DFT results

r2SCAN on r2SCAN+rVV10 geometries gives a surface Mo atom (bonded to 2 O and 10 Mo, and to O of the adsorbate; 1.1 Å below the adsorbate-free surface's top heavy atom) beside intact adsorbed iPrOH on Mo(110), with half a layer of O in threefold hollows (2×1) (coverage 0.89 per nm²) an initial-state Bader charge of Mo (no core hole) of 0.71 e and an atoms-in-molecules (AIM) charge on Mo with the core vacancy present and its charge counted of 0.25 e.